Computed values

Calculations on Cu$_2$CdGeTe$_2$Se$_2$ (Fmm2, no. 42) with r2SCAN+rVV10 yield an elastic tensor component C$_{44}$ of 31.6 GPa, an elastic tensor component C$_{55}$ of 30.6 GPa and an elastic tensor component C$_{66}$ of 14.4 GPa.
With r²SCAN, we obtain for MgPd$_6$Cu (P4/mmm, no. 123) an ε$_2$^inter(3 eV) of 9.4 and an ε$_2$^inter(5 eV) of 5.6.
Calculations on ScRuIrSn (F$\bar{4}$3m, no. 216) with r²SCAN yield a dip position in the reflection spectrum of 520 nm and a dip reflectivity R$_{dip}$ of 42 %.
Calculations on VPd$_9$Sb$_2$ (P4/mmm, no. 123) with r²SCAN yield a Sb quadrupolar coupling constant C$_Q$ (absolute value) of 19.3 MHz and a highest ν$_{NQR}$(Sb) of 5.78 MHz.